Computed values

Compound, System, Functional, Remark, Result
"ZrO2(001) (monoclinic, clean surface)", "ordered monolayer of the amine C10H6F17N (R-NH2 → RNH2*, R = 1H,1H,2H,2H-perfluorodecyl), Γ = 2.48 molecules nm⁻², 2/cell", optB88-vdW on rev-vdW-DF2 geometries, not checked against measurements; the surface may rebuild to a lower form; includes a rearrangement of the surface, SAM formation energy per molecule vs the unfunctionalized surface and gas-phase precursor (negative if exothermic) -2.59 eV
(111) face of bare rhodium, "ordered monolayer of the sulfonic acid C18H38O3S (R-SO3H → RSO3* + ½ H2, R = octadecyl), Γ = 3.22 molecules nm⁻², 1/cell", rev-vdW-DF2, not checked against measurements, "SAM formation energy per molecule vs the unfunctionalized surface and gas-phase precursor (negative if exothermic) -2.49 eV; ΔE_rxn per unit area (vs uncoated surface + gas, negative if exothermic) -8.0 eV/nm²; bare-surface work function Φ0 5.46 eV"
(100) face of bare copper, "ordered monolayer of the phosphonic acid C6H2F5O3P (R-PO(OH)2 → RPO3H* + ½ H2, R = pentafluorophenyl), Γ = 3.94 molecules nm⁻², 2/cell", rev-vdW-DF2, not checked against measurements, "SAM formation energy per molecule vs the unfunctionalized surface and gas-phase precursor (negative if exothermic) -2.07 eV; ΔE_rxn per unit area (vs uncoated surface + gas, negative if exothermic) -8.2 eV/nm²; bare-surface work function Φ0 4.84 eV"
(110) face of bare molybdenum, "ordered monolayer of the thiol C7H8S (R-SH → RS* + ½ H2, R = benzyl), Γ = 4.09 molecules nm⁻², 2/cell", BEEF-vdW on rev-vdW-DF2 geometries, not checked against measurements, SAM formation energy per molecule vs the unfunctionalized surface and gas-phase precursor (negative if exothermic) -2.45 eV; bare-surface work function Φ0 4.80 eV